Computed values

| compound | system | theory | remark | net Rh growth per cycle at 100 °C [atoms/nm²] | net Rh growth per cycle at 200 °C [atoms/nm²] | net Rh growth per cycle at 300 °C [atoms/nm²] |
|---|---|---|---|---|---|---|
| thermal ALD of Rh on Rh(111) from Rh(MeCp)(chd), then H2 | doses: 10 Pa for 2 s then 100 Pa for 10 s, with 5 s purges, chd: 1,3-cyclohexadiene | a mean-field microkinetic model on optB88-vdW//rev-vdW-DF2 (worse than guessing on published processes) | this model missed its lab check; the model has no sink for the precursor's carbon, so any that stays limits growth; no growth of Rh, with solid C favoured; that may be false, as this functional puts deposition too far uphill | 0.00 | 0.00 | 0.14 |